Relaxed structures from a DFT study of these cases:
- the reaction Sc* + CH3COOH(g) → Sc(CH3COO)* + H* (on O) at a top Sc atom (originally bonded to 5 O) on bare bixbyite Sc2O3(111)
- a top Sc atom (originally bonded to 5 O) carrying 1 CH3COO (the surface has 1 H on its O atoms) on bare bixbyite Sc2O3(111)

They can include metastable forms and reference structures, such as a clean host or a free molecule. Learned potentials proposed many of the starting structures, and made any amorphous part.

A slab (C2H4O74Sc48), relaxed in r2SCAN+rVV10 with the first 34 atoms held:
128
Lattice="13.8763 0 0 6.9381 12.0172 0 0 0 27.5" pbc="T T F"
O 6.898 2.085 6
O 8.621 4.931 6
O 5.295 5.001 6
O 10.243 1.831 6.31
O 3.403 2.231 6.31
O 7.169 7.955 6.31
O 14.059 1.939 6.417
O 8.526 10.889 6.417
O 19.044 11.206 6.417
O 15.714 4.765 6.463
O 10.146 8.044 6.463
O 15.769 11.226 6.463
Sc 6.938 4.006 6.726
Sc 1.949 0.896 6.787
Sc 12.126 1.24 6.786
Sc 6.74 9.881 6.786
Sc 5.207 1.409 6.898
Sc 10.053 3.804 6.898
Sc 5.555 6.804 6.898
Sc 8.414 1.132 7.011
Sc 13.979 3.92 7.026
Sc 3.711 4.165 7.011
Sc 8.689 6.721 7.011
Sc 10.282 9.968 7.026
Sc 17.368 10.146 7.026
O 13.538 6.071 7.293
Sc 15.597 6.64 7.262
Sc 11.828 7.207 7.261
O 15.726 8.689 7.293
O 12.365 9.275 7.293
Sc 14.204 10.188 7.261
O 12.027 3.328 7.557
O 18.856 8.752 7.557
O 10.745 11.954 7.557
O 6.602 0.082 7.747
O 10.508 5.677 7.737
O 3.707 6.259 7.735
O 5.379 3.077 8.001
O 8.525 3.107 8
O 6.922 5.827 7.999
O 12.223 0.87 8.787
O 1.59 0.998 8.781
O 7.015 10.146 8.79
O 14.221 3.938 9.029
O 10.169 9.76 9.038
O 17.238 10.345 9.047
O 8.823 0.714 9.212
O 3.166 4.018 9.19
O 8.843 7.28 9.203
O 15.411 6.776 9.282
O 12.033 7.3 9.278
O 14.167 9.961 9.274
Sc 10.176 11.863 9.549
Sc 12.388 2.891 9.562
Sc 13.553 5.865 9.58
Sc 15.874 8.814 9.641
Sc 19.044 9.297 9.58
Sc 12.18 9.358 9.583
Sc 3.472 6.005 9.775
Sc 10.403 6.003 9.781
Sc 13.9 12.008 9.79
Sc 20.8 12.012 9.805
Sc 10.648 0.151 10.018
Sc 1.773 2.736 9.981
Sc 8.638 2.652 9.968
Sc 4.937 3.209 9.961
Sc 7.26 6.149 9.964
Sc 8.42 9.119 10.009
O 6.639 2.029 10.307
O 8.779 4.721 10.285
O 5.405 5.237 10.287
O 11.977 4.74 10.368
O 17.642 7.997 10.37
O 11.983 11.297 10.369
O 3.579 1.669 10.519
O 10.643 2.263 10.528
O 6.592 8.09 10.532
O 13.833 1.89 10.741
O 19.248 11.025 10.797
O 8.6 11.147 10.781
O 13.9 6.181 11.552
O 12.304 8.918 11.562
O 15.381 8.972 11.606
O 17.112 5.739 11.817
O 10.31 6.341 11.824
O 14.188 11.88 11.859
O 10.082 0.071 11.993
O 1.975 3.272 11.99
O 8.782 8.688 12.015
Sc 6.627 1.812 12.322
O 8.441 2.751 12.262
O 5.106 3.315 12.286
Sc 8.978 4.807 12.303
Sc 5.227 5.368 12.306
O 7.278 5.95 12.272
Sc 3.446 1.883 12.528
Sc 17.102 7.839 12.514
Sc 6.813 8.109 12.547
Sc 12.32 10.924 12.459
Sc 10.541 2.046 12.556
Sc 12.116 5.275 12.55
Sc 15.274 5.195 12.66
Sc 13.889 7.926 12.736
Sc 10.762 8.205 12.656
Sc 14.098 2.154 12.75
Sc 15.722 10.719 12.763
Sc 8.677 10.78 12.781
Sc 18.87 11.162 12.923
O 12.335 1.223 13.001
O 1.786 0.815 13.141
O 5.027 0.776 13.095
O 10.658 3.981 13.117
O 5.097 7.228 13.108
O 17.469 9.719 13.102
O 6.77 10.084 13.179
O 10.576 10.184 13.248
O 13.659 4.077 13.254
O 12.202 7.084 13.546
O 15.5 7.004 13.554
O 13.822 9.885 13.7
H 13.802 10.017 14.652
O 15.846 11.626 14.691
O 18.07 11.701 14.917
C 16.914 11.73 15.389
C 16.734 11.929 16.87
H 9.293 0.866 17.043
H 16.082 11.15 17.266
H 17.69 11.922 17.385

A slab (C2H4O74Sc48), relaxed in r2SCAN+rVV10 with the first 34 atoms held:
128
Lattice="13.8763 0 0 6.9381 12.0172 0 0 0 27.5" pbc="T T F"
O 6.898 2.085 6
O 8.621 4.931 6
O 5.295 5.001 6
O 10.243 1.831 6.31
O 3.403 2.231 6.31
O 7.169 7.955 6.31
O 14.059 1.939 6.417
O 8.526 10.889 6.417
O 19.044 11.206 6.417
O 15.714 4.765 6.463
O 10.146 8.044 6.463
O 15.769 11.226 6.463
Sc 6.938 4.006 6.726
Sc 1.949 0.896 6.787
Sc 12.126 1.24 6.786
Sc 6.74 9.881 6.786
Sc 5.207 1.409 6.898
Sc 10.053 3.804 6.898
Sc 5.555 6.804 6.898
Sc 8.414 1.132 7.011
Sc 13.979 3.92 7.026
Sc 3.711 4.165 7.011
Sc 8.689 6.721 7.011
Sc 10.282 9.968 7.026
Sc 17.368 10.146 7.026
O 13.538 6.071 7.293
Sc 15.597 6.64 7.262
Sc 11.828 7.207 7.261
O 15.726 8.689 7.293
O 12.365 9.275 7.293
Sc 14.204 10.188 7.261
O 12.027 3.328 7.557
O 18.856 8.752 7.557
O 10.745 11.954 7.557
O 6.598 0.078 7.739
O 10.505 5.679 7.737
O 3.707 6.263 7.731
O 5.373 3.08 7.997
O 8.527 3.106 8.002
O 6.919 5.827 7.999
O 12.218 0.864 8.791
O 1.588 0.997 8.782
O 7.018 10.146 8.788
O 14.211 3.937 9.035
O 10.171 9.761 9.04
O 17.249 10.341 9.04
O 8.814 0.706 9.214
O 3.159 4.022 9.186
O 8.839 7.285 9.199
O 15.418 6.779 9.28
O 12.033 7.301 9.276
O 14.178 9.96 9.283
Sc 12.356 2.883 9.581
Sc 13.549 5.868 9.594
Sc 15.894 8.818 9.597
Sc 19.058 9.297 9.567
Sc 12.182 9.361 9.601
Sc 10.189 11.86 9.559
Sc 6.938 0.009 9.776
Sc 13.865 0.001 9.795
Sc 3.474 5.999 9.757
Sc 10.403 6.01 9.78
Sc 10.633 0.154 10.042
Sc 8.65 2.65 9.98
Sc 1.761 2.738 9.978
Sc 4.93 3.211 9.957
Sc 7.264 6.149 9.957
Sc 8.425 9.125 10.007
O 6.624 2.043 10.294
O 8.777 4.73 10.281
O 5.401 5.243 10.288
O 11.965 4.743 10.368
O 17.657 7.991 10.364
O 11.992 11.295 10.373
O 3.574 1.676 10.519
O 6.595 8.091 10.528
O 10.621 2.224 10.562
O 13.824 1.887 10.743
O 19.259 11.008 10.808
O 8.6 11.15 10.783
O 13.886 6.206 11.558
O 12.286 8.906 11.569
O 15.491 8.99 11.592
O 17.1 5.746 11.813
O 10.303 6.352 11.825
O 14.207 11.94 11.839
O 1.96 3.28 11.988
O 8.77 8.695 12.018
O 17.049 11.951 12.014
O 8.413 2.777 12.237
Sc 6.602 1.845 12.314
O 5.085 3.337 12.281
Sc 8.979 4.808 12.301
Sc 5.233 5.376 12.301
O 7.265 5.96 12.284
Sc 3.441 1.877 12.53
Sc 12.105 5.291 12.546
Sc 17.065 7.749 12.464
Sc 6.821 8.113 12.536
Sc 12.367 10.892 12.55
Sc 10.44 2.009 12.703
Sc 14.095 2.169 12.743
Sc 15.236 5.203 12.653
Sc 10.75 8.21 12.668
Sc 15.537 10.666 12.691
Sc 13.857 8.012 12.835
Sc 8.677 10.784 12.784
Sc 18.907 11.251 12.897
O 12.335 1.206 13.008
O 1.771 0.822 13.139
O 5.03 0.794 13.098
O 10.654 3.98 13.092
O 5.066 7.268 13.09
O 6.742 10.088 13.177
O 13.645 4.083 13.258
O 10.559 10.187 13.258
O 17.362 9.667 13.444
O 15.508 7.006 13.55
O 12.188 7.092 13.566
O 13.886 9.934 13.577
H 17.575 9.563 14.378
O 9.783 1.189 14.576
O 18.225 11.604 14.991
C 10.439 0.432 15.367
C 10.155 0.579 16.836
H 9.082 0.498 17.011
H 10.453 1.581 17.148
H 17.631 11.854 17.419

A slab (C2H4O74Sc48), relaxed in r2SCAN+rVV10 with the first 34 atoms held:
128
Lattice="13.8763 0 0 6.9381 12.0172 0 0 0 27.5" pbc="T T F"
O 6.898 2.085 6
O 8.621 4.931 6
O 5.295 5.001 6
O 10.243 1.831 6.31
O 3.403 2.231 6.31
O 7.169 7.955 6.31
O 14.059 1.939 6.417
O 8.526 10.889 6.417
O 19.044 11.206 6.417
O 15.714 4.765 6.463
O 10.146 8.044 6.463
O 15.769 11.226 6.463
Sc 6.938 4.006 6.726
Sc 1.949 0.896 6.787
Sc 12.126 1.24 6.786
Sc 6.74 9.881 6.786
Sc 5.207 1.409 6.898
Sc 10.053 3.804 6.898
Sc 5.555 6.804 6.898
Sc 8.414 1.132 7.011
Sc 13.979 3.92 7.026
Sc 3.711 4.165 7.011
Sc 8.689 6.721 7.011
Sc 10.282 9.968 7.026
Sc 17.368 10.146 7.026
O 13.538 6.071 7.293
Sc 15.597 6.64 7.262
Sc 11.828 7.207 7.261
O 15.726 8.689 7.293
O 12.365 9.275 7.293
Sc 14.204 10.188 7.261
O 12.027 3.328 7.557
O 18.856 8.752 7.557
O 10.745 11.954 7.557
O 6.596 0.078 7.746
O 10.51 5.68 7.737
O 3.706 6.262 7.739
O 5.374 3.079 8
O 8.525 3.108 7.999
O 6.922 5.827 7.998
O 12.237 0.869 8.781
O 1.591 0.998 8.782
O 7.023 10.142 8.787
O 14.215 3.937 9.032
O 10.175 9.76 9.039
O 17.241 10.341 9.038
O 8.814 0.709 9.201
O 3.161 4.022 9.194
O 8.845 7.282 9.2
O 15.411 6.78 9.282
O 12.036 7.304 9.28
O 14.17 9.96 9.275
Sc 10.176 11.865 9.549
Sc 12.362 2.883 9.579
Sc 13.552 5.86 9.577
Sc 15.885 8.816 9.613
Sc 19.051 9.297 9.579
Sc 12.183 9.359 9.584
Sc 6.96 0 9.783
Sc 3.471 6.007 9.78
Sc 10.404 6.005 9.781
Sc 20.801 12.009 9.804
Sc 10.652 0.163 9.999
Sc 1.763 2.737 9.981
Sc 8.653 2.651 9.977
Sc 4.932 3.21 9.959
Sc 7.263 6.145 9.96
Sc 8.424 9.12 10.004
O 6.625 2.022 10.301
O 8.785 4.729 10.275
O 5.403 5.24 10.288
O 11.976 4.745 10.372
O 17.64 8.005 10.383
O 11.982 11.297 10.377
O 3.572 1.671 10.521
O 10.625 2.243 10.538
O 6.598 8.086 10.53
O 13.825 1.887 10.743
O 19.262 11.009 10.791
O 8.606 11.146 10.782
O 13.902 6.185 11.552
O 12.32 8.927 11.573
O 15.388 8.999 11.594
O 17.111 5.745 11.826
O 10.317 6.343 11.829
O 14.184 11.885 11.871
O 17.023 12.008 11.925
O 1.964 3.273 11.99
O 8.793 8.689 12.012
O 8.409 2.774 12.222
Sc 6.613 1.828 12.315
O 5.094 3.321 12.283
Sc 8.982 4.795 12.296
Sc 5.229 5.371 12.305
O 7.279 5.949 12.273
Sc 3.43 1.886 12.527
Sc 12.105 5.259 12.548
Sc 17.108 7.841 12.532
Sc 6.83 8.098 12.542
Sc 12.319 10.936 12.461
Sc 10.45 1.978 12.687
Sc 14.069 2.144 12.749
Sc 15.269 5.191 12.661
Sc 13.884 7.92 12.727
Sc 10.767 8.205 12.653
Sc 15.725 10.685 12.675
Sc 8.678 10.778 12.78
Sc 18.876 11.144 12.923
O 12.314 1.192 13.004
O 1.771 0.813 13.138
O 5.016 0.782 13.098
O 10.654 3.964 13.1
O 5.098 7.241 13.102
O 17.413 9.729 13.196
O 6.772 10.073 13.168
O 13.654 4.075 13.255
O 10.584 10.183 13.257
O 15.497 7.011 13.548
O 12.213 7.094 13.55
O 13.896 9.929 13.742
O 9.648 1.002 14.462
H 13.734 9.88 14.689
O 18.251 11.627 15.006
C 10.378 0.37 15.316
C 10.055 0.592 16.769
H 8.978 0.549 16.926
H 10.377 1.601 17.039
H 17.506 11.888 17.398

A slab (C2H4O74Sc48), relaxed in r2SCAN+rVV10 with the first 34 atoms held:
128
Lattice="13.8763 0 0 6.9381 12.0172 0 0 0 27.5" pbc="T T F"
O 6.898 2.085 6
O 8.621 4.931 6
O 5.295 5.001 6
O 10.243 1.831 6.31
O 3.403 2.231 6.31
O 7.169 7.955 6.31
O 14.059 1.939 6.417
O 8.526 10.889 6.417
O 19.044 11.206 6.417
O 15.714 4.765 6.463
O 10.146 8.044 6.463
O 15.769 11.226 6.463
Sc 6.938 4.006 6.726
Sc 1.949 0.896 6.787
Sc 12.126 1.24 6.786
Sc 6.74 9.881 6.786
Sc 5.207 1.409 6.898
Sc 10.053 3.804 6.898
Sc 5.555 6.804 6.898
Sc 8.414 1.132 7.011
Sc 13.979 3.92 7.026
Sc 3.711 4.165 7.011
Sc 8.689 6.721 7.011
Sc 10.282 9.968 7.026
Sc 17.368 10.146 7.026
O 13.538 6.071 7.293
Sc 15.597 6.64 7.262
Sc 11.828 7.207 7.261
O 15.726 8.689 7.293
O 12.365 9.275 7.293
Sc 14.204 10.188 7.261
O 12.027 3.328 7.557
O 18.856 8.752 7.557
O 10.745 11.954 7.557
O 6.598 0.079 7.739
O 10.505 5.679 7.737
O 3.708 6.264 7.73
O 5.374 3.08 7.997
O 8.528 3.105 8.003
O 6.92 5.827 7.999
O 12.218 0.863 8.791
O 1.589 0.996 8.783
O 7.017 10.147 8.788
O 14.212 3.936 9.036
O 10.17 9.761 9.04
O 17.25 10.342 9.04
O 8.815 0.707 9.216
O 3.16 4.022 9.183
O 8.839 7.286 9.199
O 15.418 6.777 9.279
O 12.032 7.301 9.276
O 14.178 9.96 9.282
Sc 12.357 2.882 9.581
Sc 13.549 5.868 9.594
Sc 15.895 8.817 9.594
Sc 19.058 9.298 9.567
Sc 12.181 9.361 9.601
Sc 10.187 11.859 9.559
Sc 6.937 0.009 9.777
Sc 13.864 0 9.795
Sc 3.476 5.999 9.756
Sc 10.403 6.011 9.78
Sc 10.633 0.155 10.045
Sc 1.762 2.737 9.978
Sc 8.651 2.65 9.981
Sc 4.931 3.211 9.957
Sc 7.263 6.149 9.956
Sc 8.424 9.125 10.007
O 6.624 2.044 10.295
O 8.778 4.731 10.281
O 5.402 5.242 10.287
O 11.966 4.742 10.367
O 17.658 7.99 10.363
O 11.991 11.294 10.373
O 3.574 1.676 10.519
O 6.595 8.091 10.528
O 10.623 2.224 10.563
O 13.825 1.887 10.743
O 19.257 11.009 10.81
O 8.599 11.149 10.783
O 13.886 6.206 11.557
O 12.284 8.906 11.568
O 15.492 8.988 11.589
O 17.101 5.744 11.812
O 10.304 6.353 11.824
O 14.207 11.939 11.839
O 1.961 3.28 11.988
O 8.769 8.695 12.02
O 17.047 11.955 12.022
O 8.415 2.777 12.237
Sc 6.604 1.845 12.314
O 5.086 3.336 12.281
Sc 8.981 4.81 12.3
Sc 5.234 5.374 12.301
O 7.265 5.96 12.284
Sc 3.443 1.877 12.529
Sc 12.106 5.291 12.545
Sc 17.067 7.747 12.463
Sc 6.82 8.114 12.536
Sc 12.367 10.892 12.549
Sc 10.444 2.014 12.707
Sc 14.098 2.169 12.743
Sc 15.237 5.202 12.652
Sc 10.75 8.21 12.668
Sc 15.536 10.662 12.688
Sc 13.856 8.01 12.833
Sc 8.677 10.783 12.785
Sc 18.907 11.252 12.9
O 12.339 1.206 13.005
O 1.773 0.821 13.14
O 5.032 0.795 13.098
O 10.655 3.983 13.092
O 5.066 7.266 13.09
O 6.742 10.087 13.179
O 13.645 4.083 13.256
O 10.559 10.187 13.258
O 17.361 9.665 13.442
O 15.509 7.005 13.549
O 12.188 7.092 13.565
O 13.884 9.932 13.573
H 17.569 9.563 14.379
O 9.801 1.215 14.592
O 18.218 11.602 14.99
C 10.444 0.441 15.374
C 10.175 0.581 16.847
H 9.11 0.724 17.024
H 10.687 1.479 17.202
H 17.487 11.741 17.398
